Simulation summary

PET-OMat-S (machine-learned potential) predicts that monoclinic tungstic oxide in P2$_1$/c, #14 (+3% (001) biaxial strain) (remark: doubtful) has an energy relative to the unstrained structure of 26.47 meV per atom and an avg. in-plane stress (+ = tension) of 8.005 GPa.
PET-OMAD-S (machine-learned potential) gives a sheet of molybdenum(IV) selenide (biaxial in-plane strain ε = -3%) an energy relative to the unstrained structure of 26.59 meV per atom and a mean in-plane 2D stress (positive = tensile) of -4.850 N/m.